Q: What does r2SCAN give for C_O–Hᵢ in baddeleyite-type HfO₂ (at the O site with 4 Hf neighbors (average distance 2.20 Å), spin moment 1 μB in the 0 charge state and 0 μB in the -1 charge state, with the 0 charge state in a metastable structure) (remark: one charge is never the lowest (negative U); the host also self-traps holes; such values missed their lab check)?
A: The spectral width of the emission at T = 0 K (h⁺ capture, initial q = -1) is 0.49 eV.